Calculated properties

| Crystal | Symmetry | Case | Method | Remark | Result |
|---|---|---|---|---|---|
| Bi2 Ca1 Sn2 | Cmcm, #63 | neutral tin-site vacancy (site 1 of 2), supercell of 30 atoms | HSE12s | - | density of states within about 0.4 eV of the Fermi level 0.419 states/eV per atom |
| Cs1 F6 Hg1 Rb1 | P3m1, #156 | neutral rubidium interstitial, supercell of 27 atoms | DFT-PBEsol | doubtful: the average over energy may be far from the value at the Fermi level itself, and can even change the other way | density of states within about 0.4 eV of the Fermi level 0.562 states/eV per atom |
| Al4 Cu3 | R3̄m, #166 | - | HISS | - | density of states within about 0.4 eV of the Fermi level 0.249 states/eV per atom |
| Hg1 Sn1 Sr1 | Cmc2₁, #36 | lanthanum dopant on a strontium site, 1 in every 8 substituted | optB88-vdW | - | density of states within about 0.4 eV of the Fermi level 0.389 states/eV per atom |
| Fe1 N3 Sr3 | P6₃/m, #176 | neutral interstitial lithium, supercell of 28 atoms | DFT-PBEsol | - | density of states within about 0.4 eV of the Fermi level 0.472 states/eV per atom; net spin moment of the cell 0.007 μB; largest spin moment on one atom 1.409 μB |
| Mn8 Mo1 V6 W1 | Fmmm, #69 | - | DFT-PBEsol | - | density of states within about 0.4 eV of the Fermi level 0.790 states/eV per atom; energy of mixing from V3WMn4 and V3MoMn4 in the Pmmm structure 0.283 meV/atom |
| V5MnSi2 | P-4m2 | - | BEEF-vdW | doubtful: the average over energy may be far from the value at the Fermi level itself, and can even change the other way | density of states within about 0.4 eV of the Fermi level 0.893 states/eV per atom |
| Ba5SrMg4 | P4/mmm | Y substituting for Ba (4-fold site), 1 in 20 | r2SCAN+D3(BJ) | - | density of states within about 0.4 eV of the Fermi level 1.009 states/eV per atom |
| Ga1 Pt1 Si1 | F4̄3m, #216 | neutral gallium-site vacancy, supercell of 48 atoms | DFT (r2SCAN) | doubtful | density of states within about 0.4 eV of the Fermi level 0.397 states/eV per atom |
| Ag1 Mg4 Pd5 Pt2 | C2/m, #12 | - | hybrid DFT (HSE06) | - | density of states within about 0.4 eV of the Fermi level 0.276 states/eV per atom |
| As1 Bi3 Sc4 | Cmmm, #65 | - | DFT-PBEsol | - | density of states within about 0.4 eV of the Fermi level 0.270 states/eV per atom |
| HfMoN2 | Pnma | - | DFT-PBEsol | - | density of states within about 0.4 eV of the Fermi level 0.266 states/eV per atom |
| C2 Hf3 N3 Ti2 | Imm2, #44 | - | optB88-vdW | - | density of states within about 0.4 eV of the Fermi level 0.310 states/eV per atom |
| Zr6RuBi2 | P31m | Ta substituting for Zr (13-fold site), 1 in 18 | DFT (r2SCAN) | - | density of states within about 0.4 eV of the Fermi level 0.821 states/eV per atom |
| Cu1 In1 Te2 | R3m, #160 | - | DFT-PBEsol | - | density of states within about 0.4 eV of the Fermi level 0.151 states/eV per atom |
| In5P3As2 | C2/m | Se substituting for P (site 2 of 2), 1 in 9 | DFT-PBEsol | - | density of states within about 0.4 eV of the Fermi level 0.439 states/eV per atom |